DFT results

BaY2S4 (space group Pnma), (101) surface
functional: r2SCAN
E_surf: 0.75 J m-2

Ni5Si2 (312) (space group P4/mmm), spin-unpolarized
functional: r2SCAN
E_surf: 2.16 J m-2

Hf2Rh3In2 (space group R3m), (0001) surface
functional: r2SCAN
E_surf: 1.49 J m-2

TmCu2Si2 (112) (space group I4/mmm)
functional: r2SCAN
E_surf: 1.57 J m-2

Ir3Sn4 (011) (space group Pnma)
functional: r2SCAN
E_surf: 1.01 J m-2

K2SnBi (100) (space group Pbcm)
functional: r2SCAN+rVV10
E_surf: 0.39 J m-2

Sr2YAg5S6 (20-1) (space group C2/m)
functional: r2SCAN
E_surf: 0.59 J m-2

Ca4Al15 (space group R-3m), (0001) surface
functional: r2SCAN
E_surf: 0.58 J m-2

BaGeTeO6 (0001) (space group P-6c2)
functional: r2SCAN+rVV10
E_surf: 1.08 J m-2

TaNb6Sb (201) (space group Pm-3)
functional: PBEsol
E_surf: 2.48 J m-2

Y2Co3Si (space group R-3m), (10-11) surface
functional: r2SCAN
E_surf: 1.47 J m-2

In5Se (110) (space group C2/m)
functional: r2SCAN
E_surf: 0.36 J m-2

Ba3Ag4Cd4 (107) (space group Immm)
functional: r2SCAN
remark: perhaps lowered by a distortion
E_surf: 0.54 J m-2

BaGe4O9 (02-21) (space group P321)
functional: r2SCAN
E_surf: 1.13 J m-2

Gd3ScO6 (111) (space group Ia-3)
functional: r2SCAN
E_surf: 0.96 J m-2

ZrAu (space group P4/mmm), (101) surface
functional: r2SCAN
E_surf: 1.53 J m-2